With r²SCAN, we obtain for tetragonal Ba2 Ir3 Ni1 Sn4 (P-4m2, #115) a plasma energy ħω_p of 3.41 eV, a r.m.s. Fermi speed of 3.76 ×10⁵ m/s, an interconnect figure of merit ρλ of 17.4 ×10⁻¹⁶ Ω m², a min. plasma freq. of 1.63 eV, a highest plasma frequency ωp in any direction of 4.02 eV and a ρ × λ (best axis) of 12.6 ×10⁻¹⁶ Ω m².
Calculations on monoclinic Al3 Ca2 Pt2 (C2/m, #12) with r²SCAN yield a density of states at the Fermi energy of 0.32 per eV per atom.